Simulation summary

1. a-InGaZnO4 (cooling rate 3 K/ps), Ga atom (bonded to 5 O at 1.83 to 2.21 Å), non-defective cell, melt-quench realization 1: LAK on r2SCAN geometries (remark: such values missed their lab check; a learned potential made the glass) quadrupole coupling C_Q of ⁷¹Ga -13.2 MHz